PBEsol gives Nb2 Ta2 W1 (I4mm, no. 107) a formation energy of -0.03 eV/atom.

EAM (force field) predicts that ordered W0.5Mo0.5 (C2/m, no. 12) has a volume of 15.9 Å³/atom.

PBEsol predicts that Al3 N1 P2 (P3m1, no. 156) (ε_biax = -2% in the (0001) plane) has a volume of 16.3 Å³/atom.

r2SCAN+SOC gives As1 Ba1 Pt2 (I-42d, no. 122) (uniaxial strain ∥ [110]: -1%) a calculated band gap of 0.00 eV.